CuHg2AlSe2S2 [Fmm2] was studied in HSE06, where its volume equals 23.7 Å³ per atom.